Computed values

## Ge1 N1 Na1 in P6$_{3}$mc, no. 186
r2SCAN+rVV10 results
magnetic moment: 0.0 μB/atom

## Fe1 Pd2 Se2 in Ibam, no. 72
GGA-PBEsol results
magnetic moment: 0.0 μB/atom

## Zn$_{2}$P$_{2}$S$_{6}$ (zinc hexathiohypodiphosphate) in C2/m, no. 12
r2SCAN+rVV10 results
magnetic moment: 0.0 μB/atom

## Hf1 Mn1 O6 Ta2 in Imm2, no. 44
r2SCAN+U results
remark: the magnetic order is undecided
magnetic moment: 0.5 μB/atom

## Cd1 Fe1 O6 Te1 in P312, no. 149
r2SCAN+U results
magnetic moment: 0.0 μB/atom

## Br4 S1 Ti2 in Cm, no. 8
r2SCAN+rVV10 results
magnetic moment: 0.0 μB/atom

## O6 Rb4 Sr1 in P3, no. 143
r²SCAN results
magnetic moment: 0.0 μB/atom

## Fe1 Na1 O6 Tl2 in P2$_{1}$/c, no. 14
r2SCAN+U results
magnetic moment: 0.0 μB/atom

## alpha-ZrNI in Pmmn
vdW-DF-cx results
magnetic moment: 0.0 μB/atom

## Y3ThPSe5 in P21/m
r2SCAN+rVV10 results
magnetic moment: 0.0 μB/atom

## La2 Mo1 O6 V1 in P2$_{1}$/c, no. 14
r2SCAN+U results
magnetic moment: 0.0 μB/atom

## Al3 Be1 N5 Zr1 in R3m, no. 160
r²SCAN results
magnetic moment: 0.0 μB/atom